DFT results

Calculations on the reaction C2H5* → C2H5(g) (desorption of a radical) at a surface As adatom on otherwise clean InAs(111)B-2×2 (a neighbouring As bears nothing, 1.92 nm² cell) with r²SCAN+rVV10 (remark: not checked against measurements) yield a desorption energy of 0.84 eV.